First-principles data

r²SCAN+rVV10 gives a shorted FeCAP made of (001)-oriented Pca21 HfO2 and (0001)-oriented, zirconium-terminated ZrB2 electrodes (8 cation planes thick, AlB2-type ZrB2 strained to fit the film, abrupt single-domain model, polarization counted from cubic fluorite, at the interface that the polarization points away from) (remark: not checked against measurements) an O(film)–Zr(electrode) contacts per unit interface area of 22.9 per nm², a d_min(O_film–Zr_electrode) of 2.20 Å, a mean interfacial bond length between film O and electrode Zr of 2.30 Å, a Hf(film)–Zr(electrode) contacts per unit interface area of 28.0 per nm², a d_min(Hf_film–Zr_electrode) of 3.12 Å and a mean interfacial bond length between film Hf and electrode Zr of 3.61 Å.

r²SCAN+rVV10 predicts that a shorted capacitor of wurtzite ZnO (0001) between Zr(0001) electrodes (8 cation planes thick, hcp Zr strained to fit the film, single domain, at the interface that the polarization points toward) (remark: not checked against measurements; an interface reacted) has an O(film)–Zr(electrode) contacts per unit interface area of 66.5 per nm², a d_min(O_film–Zr_electrode) of 2.29 Å, a mean interfacial bond length between film O and electrode Zr of 2.30 Å, a Zn(film)–Zr(electrode) contacts per unit interface area of 33.3 per nm², a d_min(Zn_film–Zr_electrode) of 2.81 Å and a mean interfacial bond length between film Zn and electrode Zr of 2.82 Å.